## Ba2Mg2SeS3 in Pmm2
r2SCAN results
remark: without LO-TO splitting
top optical phonon: 334 cm⁻¹

## ZrGeO4 in I-4m2
rigid-ion Morse (force field) results
remark: doubtful: it relaxed to a cell whose proportions differ from the given one's by over 8%
bulk modulus: 217 GPa
experiment: ZrGeO4 (I41/a): bulk modulus 238 GPa

## Rb2Sb2SSe3 in #1
PET-OMAD-S (machine-learned potential) results
bulk modulus: 14 GPa

## TiZn in #187
r2SCAN results
resistivity times mean free path, ρλ (along c): 54.57 10⁻¹⁶ Ω m²

## ZnTiSc2 in #123
PET-MAD-S 1.6 (machine-learned potential) results
remark: without LO-TO splitting
top optical phonon: 221 cm⁻¹

## PdCuSc2 in Fm-3m, on the lattice of PdCuAl2
sX-LDA results
theoretical band gap: 0.00 eV

## Cs6OTe2 in #225
PBEsol results
lowest optical phonon at the zone centre (negative if imaginary): 21.05 cm⁻¹
mean electronic relative permittivity: 4.773
mean lattice thermal conductivity at 300 K: 0.349 W/(m K)
mean lattice thermal conductivity at 300 K with a single isotope of each element: 0.349 W/(m K)
long-wavelength refractive index (mean over directions): 2.185
birefringence (extraordinary less ordinary index): 0.000

## AuNiSr2N in #123
PBEsol results
lowest optical phonon at the zone centre (negative if imaginary): 49.46 cm⁻¹
resistivity from phonons at 300 K (in the basal plane): 27.35 μΩ cm
resistivity from phonons at 300 K (along c): 6.918 μΩ cm
electron-phonon coupling constant λ: 0.200
electrons' mean free path at 300 K: 12.49 nm

## CdSiN2 in #122, pressure: 4 GPa
PET-OMAD-S+D3(BJ) (machine-learned potential) results
lowest optical phonon at the zone centre (negative if imaginary): 104.2 cm⁻¹
mean lattice thermal conductivity at 300 K: 27.74 W/(m K)
lattice thermal conductivity across the c axis at 300 K: 29.17 W/(m K)
lattice thermal conductivity along the c axis at 300 K: 24.87 W/(m K)
mean lattice thermal conductivity at 300 K with a single isotope of each element: 29.54 W/(m K)

## Ta3TiW4 in Cmmm
OFR2 results
density of states within about 0.2 eV of the Fermi level: 1.040 states/eV per atom

## SbSO in #139, uniaxially strained by -2% along [110]
PBEsol results
lowest optical phonon at the zone centre (negative if imaginary): 28.07 cm⁻¹

## Zn3V in #194
PBEsol results
bulk modulus: 127 GPa